Computed values

formula  case  method  remark  result
thermal ALD of Ti5Si3 on Si/Ti-terminated Ti5Si3(0001) using Ti(CH3)Cl3, Si2Cl6 and H2 in sequence  doses: 10 Pa for 2 s then 100 Pa for 10 s then 100 Pa for 10 s, with 5 s purges  a mean-field microkinetic model on RPBE//rev-vdW-DF2 (worse than guessing on published processes)  this model missed its lab check; growth from the precursor alone may be false; the model has no sink for the precursor's carbon, so any that stays limits growth; some by-products' volatility is assumed; saturation is unsure, as dense layers rebuild the surface; no growth of Ti5Si3, with solid TiH2 favoured; that may be false, as this functional puts deposition too far uphill  net Si growth per cycle (100 °C) 0.00 atoms/nm²; net Ti growth per cycle (100 °C) 0.00 atoms/nm²
V_O filled by one H in amorphous In-Y-O, In:Y = 5:1  site-averaged, Fermi level at the conduction band minimum (n-type limit), ½O2 and ½H2 references  DD-PBE0  a learned potential made the glass; not checked against measurements; some of its traps are shallow in r2SCAN, and may ionise in a larger cell  formation energy (charge -1) 4.40 eV
wurtzite AlN co-doped with Zn (16.7% of cation sites) and Zr (16.7% of cation sites)  uniform switching path through layered-hexagonal, (0001) film, ε_biax = +2%, one quasirandom Al32Zn8Zr8N48 cell  r2SCAN  the same calculation in r2SCAN+rVV10 missed its lab check; real films switch at far lower fields  intrinsic coercive field from the path's steepest slope (forward) 20.4 MV/cm; intrinsic coercive field from the path's steepest slope (backward) 20.0 MV/cm
HF2⁻ attack on a Si(OH)2F-OSi(OH)3 cluster representing SiO2 with Si–O bond rupture in aqueous medium  etchant at 1 mol/L, no additional explicit waters, associative path  ωB97M-V/SMD//B3LYP-D4  this method missed its lab check; with so few waters the barrier may be far off  Gibbs energy barrier at 25 °C (largest rise from the reactants or any minimum reached first) 37.7 kJ/mol; log10 of the Eyring rate per bond in s⁻¹ (25 °C, 1 mol/L of etchant) 6.2; log10 of the second-order Eyring rate constant per bond in L mol⁻¹ s⁻¹ (25 °C, dilute limit) 9.1
unfunctionalized (10-10) face of ZnO in the wurtzite structure  surface Zn atom (bonded to 3 O, and to N of the adsorbate; 0.1 Å above the adsorbate-free surface's top heavy atom; one of 2 alike) beside the adsorbed product of the step Zr(NMe2)4 → Zr(NMe2)3* + NMe2*, at a coverage of 0.75/nm²  r2SCAN on r2SCAN+rVV10 geometries  the product may have lower forms  Bader charge of Zn (ground state) 1.24 e; Bader charge of Zn (with the core hole, counting its charge) 1.79 e; range of the initial-state Zn 2p3/2 shifts over the like atoms (highest less lowest) 0.08 eV
rhombohedral perovskite lanthanum aluminum oxide  N_O-V_La complex, most stable configuration of each charge state  HSE06  its two charges lie on unlike sites or axes; not checked against measurements  transition level above valence band (+1/-3) 2.02 eV
hydroxylated (101) face of α-cristobalite SiO2 with 4.9 OH nm⁻² present as single silanols  band of the rock of CH3 bonded to N (mixed with the antisymmetric N-C stretch of CH3 bonded to N; the 3rd highest in wavenumber of 3 such; 6 modes per cell) at the reacting site after the step O-H* + HfCp(NMe2)3 → O-Hf(NMe2)3* + CpH, 1.6 nm² supercell  r2SCAN+rVV10  not checked against measurements; the product may have lower forms  infrared intensity (per cell, field normal to the surface) 11 km/mol
Zn-doped rock-salt CaO (2 Zn replacing Ca in 16 formula units)  one quasi-random cell, stress-free, space group Fmm2, pseudocubic axes a ≤ b ≤ c  PBEsol on r2SCAN+rVV10 geometries  this method missed its lab check  optical permittivity along a 4.04; optical permittivity along b 4.04; optical permittivity along c 4.04
amorphous In-Ga mixed oxide with a molar In-to-Ga ratio of 2:1  O atom (bonded to 2 In and 2 Ga; to 3 In and 2 Ga without the defect; 3.27 Å from the defect) at an O vacancy holding two H (charge +2; as one H on metal and a hydroxyl; the missing O was bonded to 2 In and 2 Ga; nearest metals Ga at 1.8 Å, Ga at 1.9 Å, In at 2.7 Å, In at 3.2 Å and Ga at 3.5 Å)  HSE06 on r2SCAN geometries  such values missed their lab check; a learned potential made the glass; includes a lasting rearrangement of the glass  quadrupole coupling C_Q of ¹⁷O 3.24 MHz
reaction 1/2 [RhCl(PF3)2]2(g) + 1/2 SiH4(g) → Rh(s) + 2 PF3(g) + 1/2 SiCl2(g) + H2(g)  -  ωB97M-V with measured sublimation enthalpies  this method missed its lab check  reaction enthalpy at 298 K 0.56 eV
one adsorbed Mo atom on an Nb(100) substrate  -  transition-state theory on PBEsol with r2SCAN+rVV10's prefactor  the same calculation in r2SCAN+rVV10 missed its lab check on barriers  rate per path of hopping in the easiest direction (25 °C) 7.3e-09 s⁻¹; rate per path of hopping in the easiest direction (100 °C) 0.00011 s⁻¹
conversion of the ring species cyclo[C(CH2CH3)CH2CH2CH2CH2]* to cyclo[C(CH2CH3)CH2CH2CH2CH]* with release of H* onto Ir(100)  -  harmonic transition-state theory on r2SCAN+rVV10//rev-vdW-DF2  the same calculation in rev-vdW-DF2 missed its lab check on barriers  log10 of the forward rate constant in s⁻¹ (200 °C) 11.7; log10 of the forward rate constant in s⁻¹ (300 °C) 11.9; log10 of the forward rate constant in s⁻¹ (400 °C) 12.1; log10 of the backward rate constant in s⁻¹ (300 °C, per site at unit coverages) 3.7
Ge(111), each top Ge atom capped by one H, after adsorption of 4.8 HCl nm⁻²  surface unit cell of 1.25 nm²  r2SCAN+rVV10  a rebuilt layer, which a real surface needn't reach; this method missed its lab check on level shifts  shift of the vacuum level from the unmodified surface (against the potential deep in the slab) 0.77 eV
the aqueous cleavage of the Si-N bond of SiF3-N(SiH3)2 (a cluster model of silicon nitride) by F⁻  6 further explicit waters, etchant at 1 mol/L, an alternative to the lowest path found, associative path  PBE0-D3(BJ)/SMD//B3LYP-D4  this method missed its lab check; rough, as a constrained structure stands in for a saddle; ωB97M-V's Si-N barriers are far below those from measured etch rates  Gibbs energy barrier at 25 °C (largest rise from the reactants or any minimum reached first) 48.8 kJ/mol
clean Al(111) surface  surface Al atom (bonded to 6 Al, and to B of the adsorbate; 0.3 Å above the adsorbate-free surface's top heavy atom) beside the adsorbed product of the step B2H6 → H* + B2H5* (B2H6 dissociates at its B-H bond), at a coverage of 0.91/nm²  PBEsol ΔSCF on r2SCAN+rVV10 geometries  its lab check passed, but had no case like this; the product may have lower forms  core-level Al 2p3/2 binding energy (from the Fermi level, calibrated to one measured line) 72.59 eV; core-level Al 2p3/2 binding-energy shift (relative to the substrate's own line) -0.06 eV
zinc blende AlN with In on 16.7% of the cation sites and La on 16.7% of the cation sites  stress-free, one quasi-random Al32In8La8N48 cell  r2SCAN+rVV10  -  effective coordination number of Al 3.9; mean bond length of Al 1.917 Å; effective coordination number of La 4.0; mean bond length of La 2.351 Å; effective coordination number of In 4.0; mean bond length of In 2.153 Å